Computed values

S diffusion along the coherent interface of Ir(111) with Ru(0001), surface cell ratio 1:1, misorientation 0°, Ru strain ε1 = 0.5%, ε2 = 0.5%; RPBE (remark: the same calculation in r2SCAN missed its lab check; an idealized interface); E(substitutional S) − E(most stable S state there) 0.00 eV; relative stability of the S_Ir–V_Ir pair (energy above the most stable S state there) 0.93 eV; relative stability of the S interstitial/interstitialcy (energy above the lowest-energy S state there) 1.96 eV
S diffusion along the coincidence interface of Ir(111) with N-terminated TiN(111), matched at 16:13 surface cells, rotated by 13.9°, TiN strained by 0.8% and 0.8%; r2SCAN meta-GGA (remark: this method missed its lab check; an idealized interface); E(substitutional S) − E(most stable S state there) 0.02 eV; relative stability of the S_Ir–V_Ir pair (energy above the most stable S state there) 0.60 eV; relative stability of the S interstitial/interstitialcy (energy above the lowest-energy S state there) 0.00 eV
S diffusion along the coincidence interface of Cu(111) with N-terminated WC-type TaN(0001), matched at 4:3 surface cells, rotated by 30°, TaN strained by -0.6% and -0.6%; r2SCAN meta-GGA (remark: this method missed its lab check; an idealized interface); E(substitutional S) − E(most stable S state there) 0.00 eV; relative stability of the S_Cu–V_Cu pair (energy above the most stable S state there) 0.04 eV